Ta₂WMoN₄ in P2/m, hafnium dopant on a tantalum site (site 2 of 2), site fraction 1/8
functional: HSE06 hybrid DFT
substitutional energy: -0.8 eV

CrB-type NbB in Cmcm, iridium dopant on a niobium site, site fraction 1/14
functional: r2SCAN meta-GGA
substitutional energy: 2.0 eV

In₅Ga₃As₈ in R3, silicon dopant on a gallium site, site fraction 1/6
functional: HSE06 hybrid DFT
remark: doubtful: it includes the strain energy of another functional's geometry
substitutional energy: 1.2 eV

β-Nb2C in P-31m, Sc substituting for Nb, 1 in 18
functional: PET-OMat-S (machine-learned potential)
substitutional energy: 0.0 eV

BaSrAl4 in F-43m, La substituting for Sr, 1 in 4
functional: PET-OMAD-S (machine-learned potential)
substitutional energy: -0.5 eV

MnFe2ZnN in P4/mmm, Ni substituting for Fe, 1 in 12
functional: r2SCAN meta-GGA
remark: doubtful
substitutional energy: -0.2 eV

Na₂SnF₆ in P3̄1m, magnesium dopant on a sodium site, site fraction 1/6
functional: MS-B86bl
remark: doubtful: it includes the strain energy of another functional's geometry
substitutional energy: 0.6 eV

Mg3YNi8 in R3m, Ca substituting for Mg (next to 4 Mg and 12 Ni), 1 in 12
functional: r2SCAN meta-GGA
substitutional energy: 0.1 eV